DFT results

With r²SCAN on HSE06 geometries, we obtain for Mo_In-Va_In in bixbyite In2O3 (Ia-3, No. 206) (charge +1, spin 1/2, on the In site with 6 O at a mean 2.18 Å and the In site with 6 O at a mean 2.19 Å, about C1 symmetry, nucleus: In with 6 O at 2.11 to 2.27 Å, 2.22 Å from the atom with the most spin) (remark: this charge is never the stable one; the sign means little, as η is near 1) a C_Q(¹¹⁵In) of 167 MHz.
With DD-PBE0 on HSE06 geometries, we obtain for W on In's site in InGaZnO4 (P2/m) (Ga and Zn ordered in rows, charge +2, spin 1/2, on the In site with 6 O at a mean 2.19 Å, about Ci symmetry, nucleus: In with 6 O at 2.13 to 2.30 Å, 3.34 Å from the atom with the most spin, mean of 2 alike) (remark: sensitive to the k-mesh) a C_Q(¹¹⁵In) of 156 MHz and a Voronoi atomic spin population ρ of 0.001 electrons.